[r2SCAN with HSE06 band edges] TaSi3 on a-Al2O3 (remark: a learned potential made the glass; doubtful): hole barrier = 4.22 eV
[r2SCAN with HSE06 band edges] AlZr on a-SiO2 (remark: a learned potential made the glass; doubtful): hole barrier = 5.44 eV
[r2SCAN with HSE06 band edges] Cd3Sr on amorphous SiO2 (remark: a learned potential made the glass; doubtful): hole barrier = 6.08 eV
[r2SCAN+rVV10 with HSE06 band edges] B2 TiTc(110) on orthorhombic palladium diselenide (001) (remark: this method failed a lab check: a barrier's change between two metals on one substrate): hole barrier = 0.351 eV
[r2SCAN with HSE06 band edges] Ca3Au on a-Al2O3 (remark: a learned potential made the glass; doubtful): hole barrier = 5.11 eV
[r2SCAN with HSE06 band edges] zinc on a-ZrO2 (remark: a learned potential made the glass; doubtful): hole barrier = 3.90 eV
[r2SCAN+rVV10 with HSE06 band edges] P213 CoSi(100) on Pnma BiF3(100), fit 2 (remark: this method failed a lab check: a barrier's change between two metals on one substrate): hole barrier = 4.49 eV
[r2SCAN with HSE06 band edges] OsTa on a-Al2O3 (remark: a learned potential made the glass; doubtful): hole barrier = 4.37 eV